DFT results

* Mg2Sn2As3P (C2, monoclinic): DFT-r2SCAN lattice contribution to the thermal conductivity at 300 K, maximized over direction (Boltzmann equation, r2SCAN functional) 14.06 W/m-K
* LaIn3S6 (P2_1/m, monoclinic): r2SCAN+rVV10 lattice contribution to the thermal conductivity at 300 K, maximized over direction (Boltzmann equation, r2SCAN functional) 2.10 W/m-K
* Cu2CdSiSe4 (I-42m), temperature: 300: DFT-r2SCAN lattice contribution to the thermal conductivity at 300 K, maximized over direction (Boltzmann equation, r2SCAN functional) 3.58 W/m-K, average lattice thermal conductivity κ_L at 300 K without isotope scattering (Boltzmann transport equation, r2SCAN) 3.42 W/m-K, four-phonon contribution to the total scattering rate of heat-carrying phonons at 300 K (BTE, r2SCAN) 17.4 %, cutoff MFP giving half of the total lattice thermal conductivity at 300 K by the BTE with the r2SCAN meta-GGA 134.1 nm, BTE-calculated LTC along the a axis at 300 K using r2SCAN 3.58 W/m-K, lattice thermal conductivity along the b axis at 300 K (BTE, r2SCAN) 3.58 W/m-K
* Rb2SeS2 (Cmc2_1, orthorhombic): r2SCAN+rVV10 lattice contribution to the thermal conductivity at 300 K, maximized over direction (Boltzmann equation, r2SCAN functional) 0.91 W/m-K
* Zn2Ge2AsP3 (C2, monoclinic): DFT-r2SCAN lattice contribution to the thermal conductivity at 300 K, maximized over direction (Boltzmann equation, r2SCAN functional) 30.42 W/m-K
* ordered Ga0.75Al0.25N (Pmn2_1, orthorhombic), temperature: 300: DFT-r2SCAN lattice contribution to the thermal conductivity at 300 K, maximized over direction (Boltzmann equation, r2SCAN functional) 135.50 W/m-K, average lattice thermal conductivity κ_L at 300 K without isotope scattering (Boltzmann transport equation, r2SCAN) 140.83 W/m-K, four-phonon contribution to the total scattering rate of heat-carrying phonons at 300 K (BTE, r2SCAN) 3.0 %, cutoff MFP giving half of the total lattice thermal conductivity at 300 K by the BTE with the r2SCAN meta-GGA 645.3 nm, BTE-calculated LTC along the a axis at 300 K using r2SCAN 129.15 W/m-K, lattice thermal conductivity along the b axis at 300 K (BTE, r2SCAN) 129.72 W/m-K
* LiCaN (Pnma, orthorhombic): DFT-r2SCAN lattice contribution to the thermal conductivity at 300 K, maximized over direction (Boltzmann equation, r2SCAN functional) 11.87 W/m-K
* Mg3WN4 (Pmn2_1, orthorhombic): DFT-r2SCAN lattice contribution to the thermal conductivity at 300 K, maximized over direction (Boltzmann equation, r2SCAN functional) 41.81 W/m-K
* AlGeP (P3m1): DFT-r2SCAN lattice contribution to the thermal conductivity at 300 K, maximized over direction (Boltzmann equation, r2SCAN functional) 54.84 W/m-K
* LiCuIn2Se4 (I-4, tetragonal): r2SCAN+rVV10 lattice contribution to the thermal conductivity at 300 K, maximized over direction (Boltzmann equation, r2SCAN functional) 5.96 W/m-K
* ZnGaON (Pmc2_1, orthorhombic): DFT-r2SCAN lattice contribution to the thermal conductivity at 300 K, maximized over direction (Boltzmann equation, r2SCAN functional) 43.23 W/m-K
* chalcopyrite BeSiP2: DFT-r2SCAN lattice contribution to the thermal conductivity at 300 K, maximized over direction (Boltzmann equation, r2SCAN functional) 131.52 W/m-K
* ZnBeTe2 (P-4m2, tetragonal): r2SCAN+rVV10 lattice contribution to the thermal conductivity at 300 K, maximized over direction (Boltzmann equation, r2SCAN functional) 22.65 W/m-K
* GaSbO3 (P2_1/c, monoclinic): DFT-r2SCAN lattice contribution to the thermal conductivity at 300 K, maximized over direction (Boltzmann equation, r2SCAN functional) 5.23 W/m-K
* Ga3BO6 (Pnma, orthorhombic), temperature: 300: DFT-r2SCAN lattice contribution to the thermal conductivity at 300 K, maximized over direction (Boltzmann equation, r2SCAN functional) 6.12 W/m-K, average lattice thermal conductivity κ_L at 300 K without isotope scattering (Boltzmann transport equation, r2SCAN) 5.41 W/m-K, four-phonon contribution to the total scattering rate of heat-carrying phonons at 300 K (BTE, r2SCAN) 6.7 %, cutoff MFP giving half of the total lattice thermal conductivity at 300 K by the BTE with the r2SCAN meta-GGA 26.9 nm, BTE-calculated LTC along the a axis at 300 K using r2SCAN 4.67 W/m-K, lattice thermal conductivity along the b axis at 300 K (BTE, r2SCAN) 5.14 W/m-K
* hexagonal Li2O2 (P6_3/mmc, hexagonal): DFT-r2SCAN lattice contribution to the thermal conductivity at 300 K, maximized over direction (Boltzmann equation, r2SCAN functional) 7.33 W/m-K